DFT (r2SCAN) predicts that NiRh₄Ga₃ (space group Pmmm) has a volume-normalised absorption cross-section of a small spherical particle in water over 400–700 nm of 14 μm²/μm³ and a volume-normalised absorption cross-section of a small spherical particle in water over 700–1350 nm of 4.4 μm²/μm³. DFT (r2SCAN) gives Ti₂TaZn (space group P4/mmm) a volume-normalised absorption cross-section of a small spherical particle in water over 400–700 nm of 13 μm²/μm³ and a volume-normalised absorption cross-section of a small spherical particle in water over 700–1350 nm of 5.3 μm²/μm³. DFT (r2SCAN) predicts that ScRh₂Bi (space group Fm-3m) has a volume-normalised absorption cross-section of a small spherical particle in water over 400–700 nm of 14 μm²/μm³ and a volume-normalised absorption cross-section of a small spherical particle in water over 700–1350 nm of 6.3 μm²/μm³. DFT (r2SCAN) gives LaMgAgZn (space group F-43m) a volume-normalised absorption cross-section of a small spherical particle in water over 400–700 nm of 21 μm²/μm³ and a volume-normalised absorption cross-section of a small spherical particle in water over 700–1350 nm of 4.9 μm²/μm³.